Relaxed structures from a DFT study of an ordered monolayer of the amine C10H6F17N (R-NH2 → RNH2*, R = 1H,1H,2H,2H-perfluorodecyl) on bare Ir(111)

They can include metastable forms, forms that only their symmetry keeps from distorting, and reference structures, such as a clean host or a free molecule. Many lattices were held, and may come from another functional. Learned potentials proposed many of the starting structures, and made any amorphous part.

A slab (20 C, 34 F, 12 H, 40 Ir and 2 N atoms), relaxed in rev-vdW-DF2 with the first 20 atoms held:
108
Lattice="1.3555 11.7386 0 -5.4218 0 0 0 0 42" pbc="T T F"
Ir -2.711 1.565 1
Ir 0 1.565 1
Ir -4.066 3.913 1
Ir -1.355 3.913 1
Ir -2.711 6.261 1
Ir 0 6.261 1
Ir -4.066 8.608 1
Ir -1.355 8.608 1
Ir -2.711 10.956 1
Ir 0 10.956 1
Ir -4.066 0.782 3.213
Ir -1.355 0.782 3.213
Ir -2.711 3.13 3.213
Ir 0 3.13 3.213
Ir -4.066 5.478 3.213
Ir -1.355 5.478 3.213
Ir -2.711 7.826 3.213
Ir 0 7.826 3.213
Ir -4.066 10.173 3.213
Ir -1.355 10.173 3.213
Ir 0.001 0.003 5.438
Ir -4.07 2.34 5.438
Ir -1.346 2.339 5.44
Ir -2.711 4.692 5.41
Ir -0.002 4.688 5.413
Ir -4.067 7.042 5.421
Ir -1.355 7.048 5.44
Ir -2.702 9.384 5.435
Ir -0.002 9.389 5.432
Ir -1.356 11.734 5.423
Ir -2.713 1.558 7.616
Ir -4.059 3.93 7.614
Ir -1.361 3.933 7.615
Ir -2.723 6.245 7.622
Ir 0.014 6.246 7.62
Ir -4.068 8.601 7.607
Ir -2.706 10.96 7.624
Ir -0.006 10.962 7.624
Ir -0.011 1.572 7.707
Ir -1.357 8.603 7.687
N 0.132 1.594 9.907
N -1.19 8.62 9.86
H -4.361 2.018 10.018
H -0.709 9.517 10.022
H -1.301 3.125 10.109
H -0.527 7.858 10.062
H -5.214 0.604 10.171
H -3.148 9.223 10.248
H -2.838 7.492 10.466
C -0.89 2.301 10.72
C -2.424 8.496 10.655
H -1.717 1.596 10.9
F -3.827 3.787 11.09
F -0.219 5.072 11.189
F -2.23 11.057 11.715
C -4.947 4.093 11.864
C -0.375 2.854 12.062
C -2.234 8.695 12.158
F -0.341 10.147 12.446
C -1.725 10.07 12.549
H 0.213 2.106 12.623
H -1.54 7.954 12.587
H -3.21 8.541 12.645
H -1.241 3.131 12.686
F -3.575 5.829 12.676
C -4.326 4.77 13.125
F -0.986 5.861 13.623
F -2.618 0.921 13.685
F -3.481 3.868 13.722
C -2.133 10.445 14.002
F -3.487 10.646 13.983
C 0.109 5.301 14.223
F 0.831 7.546 14.398
C -1.45 11.698 14.646
F -1.866 9.372 14.811
F -0.315 4.237 14.963
C -4.652 6.394 15.14
F -0.234 11.322 15.122
F -4.635 1.348 15.242
F -3.389 5.982 15.448
C -3.65 0.594 15.814
F -2.104 2.386 16.04
F -1.22 7.152 16.179
C 0.037 6.72 16.482
F -4.249 8.845 16.586
F -2.868 11.336 16.551
C -2.803 1.481 16.792
F -0.047 5.581 17.222
F -4.662 2.924 17.273
C 0.745 7.813 17.368
F -1.926 0.669 17.45
C -3.637 2.256 17.875
F -2.542 4.368 17.854
F -1.093 9.241 17.892
F -3.591 7.238 17.964
C -0.186 8.407 18.48
F -4.159 1.34 18.743
C -2.793 3.307 18.676
F -4.079 10.18 19.013
F -1.607 2.748 19.056
F -0.852 7.392 19.104
C 0.562 9.231 19.58
F -4.703 4.356 19.69
C -3.474 3.867 19.968
F -4.093 8.431 20.349
F -2.706 4.87 20.45
F -0.358 9.835 20.362
F -3.582 2.91 20.911

A slab (20 C, 34 F, 12 H, 40 Ir and 2 N atoms), relaxed in rev-vdW-DF2 with the first 20 atoms held:
108
Lattice="-8.1328 -4.6954 0 1.3555 -7.0432 0 0 0 42" pbc="T T F"
Ir -6.777 -10.174 1
Ir -5.422 -7.826 1
Ir -2.711 -7.826 1
Ir -6.777 -5.478 1
Ir -4.066 -5.478 1
Ir -1.355 -5.478 1
Ir -5.422 -3.13 1
Ir -2.711 -3.13 1
Ir 0 -3.13 1
Ir -1.355 -0.783 1
Ir -6.777 -8.608 3.213
Ir -4.066 -8.608 3.213
Ir -5.422 -6.261 3.213
Ir -2.711 -6.261 3.213
Ir 0 -6.261 3.213
Ir -6.777 -3.913 3.213
Ir -4.066 -3.913 3.213
Ir -1.355 -3.913 3.213
Ir -2.711 -1.565 3.213
Ir 0 -1.565 3.213
Ir -2.713 -9.387 5.415
Ir -6.775 -7.043 5.435
Ir -4.07 -7.045 5.428
Ir -1.348 -7.05 5.437
Ir 1.342 -7.047 5.443
Ir -5.426 -4.699 5.41
Ir -2.707 -4.695 5.399
Ir 0.001 -4.7 5.419
Ir -1.354 -2.343 5.431
Ir -5.426 -9.376 5.451
Ir -6.787 -10.178 7.63
Ir -2.711 -7.837 7.611
Ir -6.771 -5.461 7.611
Ir -4.055 -5.454 7.605
Ir -1.363 -5.473 7.626
Ir -0.003 -3.153 7.609
Ir -5.413 -3.14 7.62
Ir -2.728 -3.15 7.61
Ir -5.418 -7.821 7.716
Ir -1.353 -0.802 7.725
H -4.782 -6.504 9.835
N -5.302 -7.396 9.857
H -0.401 -2.779 9.931
N -1.494 -0.965 9.93
H -1.152 -7.908 10.072
H -6.253 -7.164 10.173
H -6.081 -9.874 10.299
H -3.782 -8.778 10.253
H 0.293 -7.144 10.275
H -2.737 -3.39 10.533
C -0.952 -2.15 10.665
C -4.642 -8.337 10.786
C -5.641 -9.403 11.202
F -0.978 -5.131 11.191
F -5.969 -4.515 11.239
C -2.056 -2.995 11.313
H -0.245 -1.793 11.427
H -4.277 -7.787 11.67
H -6.456 -8.94 11.78
C -4.986 -10.487 12.032
H -2.644 -2.39 12.023
C -1.466 -4.178 12.068
F -3.528 -5.333 12.274
F 1.031 -6.687 12.541
F -3.834 -10.027 12.649
F -0.388 -3.765 12.84
F -1.674 -7.124 13.048
C -2.479 -4.88 13.035
C -5.929 -10.997 13.155
F -6.51 -6.2 13.214
C -1.962 -6.088 13.901
F -2.928 -3.919 13.892
F -6.19 -9.934 13.97
C -6.777 -5.135 14.037
F -4.095 -7.068 14.322
F -0.827 -5.705 14.549
F -0.792 -1.338 14.512
F -5.627 -4.729 14.644
C -2.985 -6.617 14.985
F -2.148 -8.833 15.093
C -7.789 -5.603 15.142
F -6.932 -7.81 15.268
F -3.323 -5.586 15.804
F -6.727 -11.578 15.931
C -2.459 -7.781 15.899
C -7.263 -6.755 16.063
F -4.613 -8.709 16.377
F -1.336 -7.347 16.543
F -1.278 -3 16.496
F -6.151 -6.299 16.712
C -3.473 -8.282 16.998
F -4 -3.474 17.062
C -0.157 -2.557 17.143
F 0.688 -4.783 17.243
F -3.767 -7.244 17.833
C -2.946 -9.467 17.875
C 0.361 -3.727 18.041
F -0.477 -1.508 17.953
F -5.051 -10.519 18.389
F -1.757 -4.771 18.515
F -3.179 -2.019 18.538
F -6.663 -8.002 18.718
C -3.933 -10.019 18.958
C -0.65 -4.27 19.106
F -4.659 -3.977 19.615
F -4.271 -9.064 19.848
F -0.039 -5.269 19.785
F -1.007 -3.307 19.98

A slab (20 C, 34 F, 12 H, 40 Ir and 2 N atoms), relaxed in rev-vdW-DF2 with the first 20 atoms held:
108
Lattice="1.3555 11.7386 0 -5.4218 0 0 0 0 42" pbc="T T F"
Ir -2.711 1.565 1
Ir 0 1.565 1
Ir -4.066 3.913 1
Ir -1.355 3.913 1
Ir -2.711 6.261 1
Ir 0 6.261 1
Ir -4.066 8.608 1
Ir -1.355 8.608 1
Ir -2.711 10.956 1
Ir 0 10.956 1
Ir -4.066 0.782 3.213
Ir -1.355 0.782 3.213
Ir -2.711 3.13 3.213
Ir 0 3.13 3.213
Ir -4.066 5.478 3.213
Ir -1.355 5.478 3.213
Ir -2.711 7.826 3.213
Ir 0 7.826 3.213
Ir -4.066 10.173 3.213
Ir -1.355 10.173 3.213
Ir 0.001 0.001 5.435
Ir -4.073 2.341 5.437
Ir -1.347 2.338 5.441
Ir -2.712 4.689 5.415
Ir -0.002 4.688 5.416
Ir -4.067 7.04 5.423
Ir -1.356 7.046 5.444
Ir -2.704 9.382 5.433
Ir -0.003 9.386 5.43
Ir -1.356 11.735 5.42
Ir -2.715 1.561 7.613
Ir -4.059 3.929 7.624
Ir -1.358 3.935 7.619
Ir -2.723 6.246 7.624
Ir 0.014 6.247 7.625
Ir -4.07 8.604 7.609
Ir -2.703 10.957 7.618
Ir -0.007 10.959 7.615
Ir -0.008 1.574 7.702
Ir -1.36 8.603 7.693
N 0.058 1.442 9.881
N -1.217 8.631 9.866
H -5.136 0.449 10.012
H -0.815 9.561 10.045
H -2.018 1.688 10.063
H -0.494 7.927 10.071
H -4.534 1.977 10.161
H -3.229 9.04 10.252
H -0.734 3.941 10.395
H -2.748 7.354 10.496
C -1.125 1.814 10.705
C -2.435 8.397 10.669
C -1.076 3.259 11.199
H -2.09 3.575 11.482
H -1.217 1.117 11.553
F -2.906 10.924 11.864
F -4.272 3.185 12.06
C -2.256 8.641 12.168
F -0.742 10.504 12.161
F 0.401 5.721 12.325
C -0.183 3.406 12.409
C -2.021 10.096 12.532
H -1.425 8.048 12.583
H -3.172 8.313 12.685
C -0.249 4.799 13.116
F -1.563 5.177 13.198
F -0.495 2.457 13.364
F -3.401 0.994 13.728
C -2.184 10.359 14.056
F -3.515 10.206 14.347
F -3.823 4.242 14.513
F -3.961 6.96 14.5
C -3.049 0.004 14.6
C 0.367 4.828 14.561
F -1.477 9.39 14.713
F -0.334 11.705 14.681
F -0.697 6.889 15.039
C 0.504 6.258 15.187
F -0.443 4.103 15.385
F -4.877 0.896 15.825
C -3.651 0.336 16.017
F -2.352 2.329 16.093
C -4.532 6.263 16.71
F -2.44 10.908 16.714
F -2.927 8.024 16.796
F 0.347 8.594 16.816
C -2.782 1.305 16.887
F -3.45 5.447 16.88
C -4.161 7.686 17.271
F -1.705 0.612 17.354
F -0.163 5.769 17.421
F -4.479 2.803 17.629
C -3.565 1.909 18.109
F -1.958 3.62 18.529
F -4.229 0.898 18.743
C -4.124 7.759 18.835
F 1.047 10.141 18.987
F -2.324 9.344 19.099
C -2.67 2.643 19.163
F -3.298 6.773 19.295
F 0.042 7.562 19.325
C -3.613 9.115 19.428
F -1.799 1.755 19.725
F -4.393 4.174 19.896
C -3.46 3.306 20.343
F -3.707 9.05 20.774
F -4.069 2.36 21.09
F -2.579 3.977 21.118

A slab (10 C, 17 F, 6 H, 24 Ir and 1 N atoms), relaxed in rev-vdW-DF2 with the first 12 atoms held:
58
Lattice="-1.3555 7.0432 0 -5.4218 0 0 0 0 42" pbc="T T F"
Ir -5.422 1.565 1
Ir -2.711 1.565 1
Ir -4.066 3.913 1
Ir -1.355 3.913 1
Ir -5.422 6.261 1
Ir -2.711 6.261 1
Ir -4.066 0.782 3.213
Ir -1.355 0.782 3.213
Ir -5.422 3.13 3.213
Ir -2.711 3.13 3.213
Ir -4.066 5.478 3.213
Ir -1.355 5.478 3.213
Ir -4.065 2.342 5.407
Ir -1.359 2.342 5.414
Ir -5.422 4.695 5.419
Ir -2.712 4.702 5.441
Ir -4.06 7.036 5.44
Ir -1.361 7.033 5.438
Ir -5.413 1.58 7.605
Ir -2.716 1.579 7.618
Ir -4.081 3.891 7.616
Ir -1.343 3.897 7.616
Ir -5.419 6.25 7.609
Ir -2.704 6.267 7.708
N -2.765 6.101 9.889
H -2.891 5.086 10.006
H -0.468 1.608 10.108
H -6.128 6.37 10.183
H -3.648 6.546 10.174
C -1.64 6.571 10.742
C -0.441 1.012 11.046
F -3.567 1.694 11.187
H -1.388 1.187 11.58
F -5.433 3.78 11.572
H -1.627 5.988 11.675
C -4.742 1.536 11.91
C -5.083 2.901 12.567
F -3.082 4.191 12.589
F -4.453 0.653 12.933
F -0.752 2.696 13.37
C -3.962 3.567 13.438
F -5.524 5.316 13.842
F -3.098 6.438 13.99
F -3.288 2.618 14.141
C -4.538 4.607 14.466
C -3.479 5.624 15.022
F -5.079 3.91 15.505
F -2.396 4.918 15.462
F -3.728 0.177 15.741
F -1.028 1.205 15.734
C -3.999 6.526 16.198
C -1.594 0.504 16.758
F -3.061 2.375 17.154
F -4.384 5.729 17.235
F -1.976 6.85 17.412
C -2.173 1.557 17.762
F -1.146 2.306 18.223
F -2.777 0.95 18.805

A slab (10 C, 17 F, 6 H, 24 Ir and 1 N atoms), relaxed in rev-vdW-DF2 with the first 12 atoms held:
58
Lattice="-1.3555 7.0432 0 -5.4218 0 0 0 0 42" pbc="T T F"
Ir -5.422 1.565 1
Ir -2.711 1.565 1
Ir -4.066 3.913 1
Ir -1.355 3.913 1
Ir -5.422 6.261 1
Ir -2.711 6.261 1
Ir -4.066 0.782 3.213
Ir -1.355 0.782 3.213
Ir -5.422 3.13 3.213
Ir -2.711 3.13 3.213
Ir -4.066 5.478 3.213
Ir -1.355 5.478 3.213
Ir -4.065 2.342 5.407
Ir -1.359 2.341 5.415
Ir -5.422 4.695 5.419
Ir -2.712 4.701 5.441
Ir -4.061 7.035 5.44
Ir -1.363 7.032 5.439
Ir -5.412 1.579 7.603
Ir -2.718 1.578 7.619
Ir -4.084 3.891 7.613
Ir -1.343 3.897 7.616
Ir -5.423 6.248 7.611
Ir -2.707 6.268 7.71
N -2.782 6.067 9.886
H -2.717 5.044 9.987
H -0.959 1.688 10.122
H -3.742 6.324 10.152
H -6.234 6.658 10.279
C -1.793 6.718 10.784
C -0.827 1.121 11.065
F -4.153 2.3 11.111
H -1.785 1.154 11.613
H -1.746 6.154 11.726
F -1.095 3.799 11.817
C -5.194 1.83 11.892
F -4.189 4.774 12.458
C -5.785 3.027 12.69
F -4.621 0.968 12.814
C -4.749 3.96 13.411
F -1.22 2.508 13.62
F -3.766 3.2 13.966
F -6.46 5.497 14.032
F -3.905 6.708 14.179
C -5.373 4.846 14.55
C -4.391 5.908 15.173
F -5.785 4.019 15.55
F -4.63 0.57 15.661
F -3.35 5.229 15.741
F -1.958 1.435 16.089
C -5.045 6.831 16.267
C -2.674 0.725 17.009
F -5.657 6.05 17.202
F -4.091 2.647 17.315
F -3.173 7.002 17.745
C -3.323 1.762 17.986
F -2.328 2.437 18.604
F -4.077 1.144 18.919

A slab (10 C, 17 F, 6 H, 24 Ir and 1 N atoms), relaxed in rev-vdW-DF2 with the first 12 atoms held:
58
Lattice="-1.3555 7.0432 0 -5.4218 0 0 0 0 42" pbc="T T F"
Ir -5.422 1.565 1
Ir -2.711 1.565 1
Ir -4.066 3.913 1
Ir -1.355 3.913 1
Ir -5.422 6.261 1
Ir -2.711 6.261 1
Ir -4.066 0.782 3.213
Ir -1.355 0.782 3.213
Ir -5.422 3.13 3.213
Ir -2.711 3.13 3.213
Ir -4.066 5.478 3.213
Ir -1.355 5.478 3.213
Ir -1.355 2.35 5.421
Ir -4.063 2.359 5.442
Ir -5.415 4.69 5.439
Ir -2.716 4.691 5.434
Ir -6.775 7.041 5.406
Ir -4.068 7.039 5.418
Ir -5.434 1.544 7.608
Ir -2.7 1.551 7.617
Ir -1.36 3.907 7.608
Ir -5.427 6.277 7.62
Ir -2.702 6.277 7.612
Ir -4.075 3.909 7.71
N -3.953 4.049 9.881
H -5.548 1.683 10.034
H -3.731 5.047 9.999
H -3.109 3.524 10.145
H -6.003 4.096 10.312
C -5.085 3.691 10.773
C -5.181 2.179 10.96
H -4.194 1.748 11.189
F -3.162 6.81 11.605
H -4.933 4.184 11.748
F -1.975 2.309 11.831
C -0.69 1.84 12.093
F -6.414 6.727 12.081
C -0.818 0.301 12.399
F -5.706 2.471 13.255
F -2.348 4.703 13.281
C -2.503 7.026 13.891
F -4.298 5.446 14.029
C -2.945 5.541 14.183
F -2.168 0.797 14.286
F -5.451 0.262 14.625
F -3.53 2.97 15.053
F -1.201 4.866 15.624
C -2.547 5.079 15.628
C -3.264 3.771 16.127
F -1.384 2.352 16.541
F -2.84 6.084 16.504
F -4.441 4.126 16.713
F -3.854 1.025 17.018
C -2.432 2.955 17.17
C -3.236 1.834 17.911
F -1.953 3.817 18.117
F -2.37 1.096 18.64
F -4.161 2.359 18.74

A slab (10 C, 17 F, 6 H, 28 Ir and 1 N atoms), relaxed in rev-vdW-DF2 with the first 14 atoms held:
62
Lattice="-5.4218 -4.6954 0 1.3555 -7.0432 0 0 0 42" pbc="T T F"
Ir -4.066 -10.174 1
Ir -2.711 -7.826 1
Ir 0 -7.826 1
Ir -4.066 -5.478 1
Ir -1.355 -5.478 1
Ir -2.711 -3.13 1
Ir 0 -3.13 1
Ir -4.066 -8.608 3.213
Ir -1.355 -8.608 3.213
Ir -2.711 -6.261 3.213
Ir 0 -6.261 3.213
Ir -4.066 -3.913 3.213
Ir -1.355 -3.913 3.213
Ir 0 -1.565 3.213
Ir -2.701 -9.399 5.445
Ir -4.066 -7.048 5.409
Ir -1.359 -7.049 5.418
Ir -5.42 -4.699 5.419
Ir -2.712 -4.693 5.442
Ir -0.001 -4.7 5.415
Ir -1.363 -2.361 5.445
Ir -4.08 -10.181 7.619
Ir -2.719 -7.813 7.625
Ir 0.003 -7.814 7.614
Ir -4.081 -5.496 7.62
Ir -1.345 -5.491 7.622
Ir 0.017 -3.14 7.621
Ir -2.708 -3.126 7.722
N -2.796 -3.301 9.896
H -2.896 -4.32 10.008
H -0.397 -7.801 10.061
H -2.344 -9.935 10.169
H -0.743 -3.053 10.286
C -1.701 -2.813 10.78
C -0.473 -8.355 11.02
F 0.608 -5.61 11.161
F -4.914 -5.68 11.376
H -1.453 -8.112 11.467
H -1.752 -3.358 11.738
C -0.743 -0.813 11.945
C 0.461 -6.344 12.313
F -3.887 -8.234 12.621
F -0.816 -6.156 12.777
F -4.04 -3.597 12.875
F -0.743 -1.533 13.127
C -3.952 -10.486 13.381
C -4.142 -8.969 13.748
F -0.012 -4.072 14.132
F -3.246 -6.183 14.164
F -4.064 -11.22 14.52
F -1.908 -8.649 14.507
C -3.202 -8.46 14.903
C -3.394 -6.949 15.287
F -2.428 -4.111 15.716
F -4.657 -6.786 15.776
F -1.109 -6.542 15.888
F -3.443 -9.201 16.022
C -2.382 -6.427 16.367
C -2.576 -4.93 16.782
F -3.792 -4.727 17.33
F -2.5 -7.18 17.497
F -1.629 -4.619 17.696

A slab (10 C, 17 F, 6 H, 28 Ir and 1 N atoms), relaxed in rev-vdW-DF2 with the first 14 atoms held:
62
Lattice="-5.4218 -4.6954 0 1.3555 -7.0432 0 0 0 42" pbc="T T F"
Ir -4.066 -10.174 1
Ir -2.711 -7.826 1
Ir 0 -7.826 1
Ir -4.066 -5.478 1
Ir -1.355 -5.478 1
Ir -2.711 -3.13 1
Ir 0 -3.13 1
Ir -4.066 -8.608 3.213
Ir -1.355 -8.608 3.213
Ir -2.711 -6.261 3.213
Ir 0 -6.261 3.213
Ir -4.066 -3.913 3.213
Ir -1.355 -3.913 3.213
Ir 0 -1.565 3.213
Ir -2.713 -9.392 5.413
Ir -4.077 -7.051 5.444
Ir -1.356 -7.047 5.409
Ir -2.709 -4.698 5.419
Ir -0.002 -4.691 5.443
Ir -1.347 -2.354 5.445
Ir -0.001 -0.003 5.421
Ir -4.055 -10.189 7.624
Ir -2.688 -7.835 7.615
Ir -0.004 -7.809 7.625
Ir -4.062 -5.465 7.622
Ir -1.368 -5.493 7.623
Ir -2.727 -3.14 7.617
Ir 0.01 -3.131 7.713
N -0.187 -3.149 9.877
H -1.139 -2.775 9.978
H -2.923 -8.15 10.089
H -0.23 -4.139 10.149
H -4.48 -6.119 10.268
C -4.694 -7.08 10.769
C -3.375 -7.794 11.04
F -2.97 -3.115 11.213
F -4.303 -9.969 11.429
H -2.669 -7.076 11.486
H 0.207 -2.168 11.718
C -3.513 -8.968 11.985
C -2.143 -9.617 12.363
F -1.602 -4.871 12.699
F -1.308 -8.615 12.785
F -4.319 -4.714 12.996
F -4.14 -8.58 13.155
C -3.531 -3.695 13.459
C -2.123 -4.294 13.828
F -0.159 -6.467 14.248
F -1.306 -3.278 14.225
F -2.729 -10.227 14.593
F -2.95 -6.404 14.558
C -2.157 -5.373 14.973
C -0.751 -5.953 15.367
F -0.113 -1.136 15.809
F 0.017 -4.935 15.853
F -1.532 -8.134 15.978
F -2.699 -4.807 16.089
C -0.801 -7.084 16.453
C 0.595 -7.655 16.874
F -4.056 -11.394 17.431
F -1.398 -6.603 17.581
F -0.96 -1.594 17.78

A slab (10 C, 17 F, 6 H, 28 Ir and 1 N atoms), relaxed in rev-vdW-DF2 with the first 14 atoms held:
62
Lattice="-5.4218 -4.6954 0 1.3555 -7.0432 0 0 0 42" pbc="T T F"
Ir -4.066 -10.174 1
Ir -2.711 -7.826 1
Ir 0 -7.826 1
Ir -4.066 -5.478 1
Ir -1.355 -5.478 1
Ir -2.711 -3.13 1
Ir 0 -3.13 1
Ir -4.066 -8.608 3.213
Ir -1.355 -8.608 3.213
Ir -2.711 -6.261 3.213
Ir 0 -6.261 3.213
Ir -4.066 -3.913 3.213
Ir -1.355 -3.913 3.213
Ir 0 -1.565 3.213
Ir -2.714 -9.394 5.414
Ir -4.077 -7.052 5.442
Ir -1.357 -7.047 5.409
Ir -2.709 -4.699 5.418
Ir -0.002 -4.69 5.445
Ir -1.348 -2.354 5.444
Ir -0.002 -0.004 5.417
Ir -4.057 -10.187 7.622
Ir -2.69 -7.833 7.61
Ir -0.004 -7.807 7.622
Ir -4.063 -5.466 7.618
Ir -1.367 -5.491 7.624
Ir -2.725 -3.139 7.617
Ir 0.006 -3.13 7.722
N -0.167 -3.095 9.898
H -3.03 -8.382 10.012
H -1.095 -2.667 10.016
H -4.365 -6.115 10.215
H -0.251 -4.074 10.199
C -4.598 -7.058 10.739
C -3.309 -7.848 10.945
H -2.483 -7.159 11.175
F -3.35 -3.485 11.178
H 0.359 -2.109 11.708
F 0.95 -5.03 11.859
C -3.415 -8.844 12.074
C -2.127 -9.708 12.271
F -1.049 -8.854 12.285
F -2.07 -5.296 12.711
F -3.682 -8.192 13.262
F -4.522 -4.395 13.52
C -3.447 -3.547 13.567
F -1.066 -3.58 13.702
C -2.147 -4.409 13.752
F -0.697 -6.949 14.259
F -2.208 -9.775 14.652
C -2.098 -5.21 15.108
F -3.184 -6.035 15.152
C -0.804 -6.076 15.304
F 0.278 -5.243 15.301
F -0.662 -1.596 15.828
F -2.164 -4.323 16.141
C -0.773 -6.905 16.636
F -1.833 -7.763 16.66
C 0.522 -7.761 16.842
F -5.164 -4.622 16.929
F -0.865 -6.055 17.698
F -0.96 -1.411 17.994
